First-principles data

Cs₂Sr₂PBi (space group P4mm) (+3% biaxial strain in the (100) plane, other dimensions held) was studied in r²SCAN, where its avg. NN distance rNN equals 3.444 angstrom, its distance from cesium to the closest atom in its first coordination shell equals 3.858 angstrom and its maximum first-shell Cs–neighbour separation r_max equals 4.835 angstrom.